Simulation summary

Calculations on NiCu$_{2}$Au (Pmmm) with DFT (r2SCAN) yield a reflectivity (450 nm) of 58 %, a reflectivity (550 nm) of 64 %, a reflectivity (633 nm) of 67 % and a reflectivity (650 nm) of 67 %.
Calculations on V2MoFe (P4/mmm) with DFT (r2SCAN) yield a reflectivity (450 nm) of 59 %, a reflectivity (550 nm) of 61 %, a reflectivity (633 nm) of 59 % and a reflectivity (650 nm) of 58 %.
With DFT (r2SCAN), we obtain for Mg$_{6}$PdAu$_{5}$ (Immm) a reflectivity (450 nm) of 83 %, a reflectivity (550 nm) of 85 %, a reflectivity (633 nm) of 83 % and a reflectivity (650 nm) of 83 %.
Calculations on Pd2Pt3Au (C2/m) with DFT (r2SCAN) yield a reflectivity (450 nm) of 67 %, a reflectivity (550 nm) of 72 %, a reflectivity (633 nm) of 75 % and a reflectivity (650 nm) of 76 %.
With DFT (r2SCAN), we obtain for Ti$_{6}$NSe$_{2}$ (C2/m) a reflectivity (450 nm) of 51 %, a reflectivity (550 nm) of 54 %, a reflectivity (633 nm) of 56 % and a reflectivity (650 nm) of 57 %.
With DFT (r2SCAN), we obtain for HfTi4Cu (P4/mmm) a reflectivity (450 nm) of 47 %, a reflectivity (550 nm) of 58 %, a reflectivity (633 nm) of 61 % and a reflectivity (650 nm) of 62 %.
With DFT (r2SCAN), we obtain for Sc3Ru2Cd (P4/mmm) a reflectivity (450 nm) of 43 %, a reflectivity (550 nm) of 44 %, a reflectivity (633 nm) of 45 % and a reflectivity (650 nm) of 45 %.
Calculations on Ni3Cu (I4/mmm) with DFT (r2SCAN) yield a reflectivity (450 nm) of 63 %, a reflectivity (550 nm) of 66 %, a reflectivity (633 nm) of 69 % and a reflectivity (650 nm) of 70 %.
Calculations on Mg$_{6}$RhZn (I4/mmm) with DFT (r2SCAN) yield a reflectivity (450 nm) of 72 %, a reflectivity (550 nm) of 72 %, a reflectivity (633 nm) of 69 % and a reflectivity (650 nm) of 69 %.
Calculations on MgPd$_{4}$Cu$_{3}$ (P4/mmm) with DFT (r2SCAN) yield a reflectivity (450 nm) of 55 %, a reflectivity (550 nm) of 61 %, a reflectivity (633 nm) of 64 % and a reflectivity (650 nm) of 64 %.
Calculations on Sc$_{3}$OsO (Cmcm) with DFT (r2SCAN) yield a reflectivity (450 nm) of 49 %, a reflectivity (550 nm) of 45 %, a reflectivity (633 nm) of 45 % and a reflectivity (650 nm) of 46 %.
With DFT (r2SCAN), we obtain for CaIrO$_{3}$ (Cmcm) a reflectivity (450 nm) of 25 %, a reflectivity (550 nm) of 18 %, a reflectivity (633 nm) of 15 % and a reflectivity (650 nm) of 14 %.
With r2SCAN+rVV10, we obtain for CaSb (P$\bar{6}$2m) a reflectivity (450 nm) of 42 %, a reflectivity (550 nm) of 37 %, a reflectivity (633 nm) of 40 % and a reflectivity (650 nm) of 41 %.
With DFT (r2SCAN), we obtain for LiMg$_{3}$Rh$_{2}$ (P$\bar{3}$m1) a reflectivity (450 nm) of 51 %, a reflectivity (550 nm) of 61 %, a reflectivity (633 nm) of 65 % and a reflectivity (650 nm) of 66 %.
Calculations on MgCrB4 (P6/mmm) with DFT (r2SCAN) yield a reflectivity (450 nm) of 45 %, a reflectivity (550 nm) of 42 %, a reflectivity (633 nm) of 47 % and a reflectivity (650 nm) of 48 %.
Calculations on Mg$_{5}$Zr$_{3}$ (P4/mmm) with DFT (r2SCAN) yield a reflectivity (450 nm) of 75 %, a reflectivity (550 nm) of 80 %, a reflectivity (633 nm) of 81 % and a reflectivity (650 nm) of 81 %.